Simulation summary

[WC] tetragonal CsO2 (I4/mmm): near-Fermi-level density of states (DOS, window half-width ≈ 0.2 eV) = 2.238 states/eV per atom, average Fermi velocity = 1.003 10⁵ m/s, ħω_p (directional average) = 1.874 eV, ħω_p,ab = 1.472 eV, c-axis Drude plasma frequency = 2.490 eV, ρ_0λ averaged over transport directions = 13.51 10⁻¹⁶ Ω m²
[DFT (PBEsol)] AgAlScZn (F-43m), biaxial ε_∥ = +3%, (001) plane (remark: doubtful: the average over energy may be far from the value at the Fermi level itself, and can even change the other way): near-Fermi-level density of states (DOS, window half-width ≈ 0.2 eV) = 0.327 states/eV per atom